When Ge1 P2 S6 (space group R3) (start: r²SCAN) is calculated with G0W0@r2SCAN, the lowest direct QP gap from one-shot GW starting from r2SCAN is 2.19 eV and the direct QP gap minus fundamental QP gap (G_0W_0 from r2SCAN) is 0.22 eV.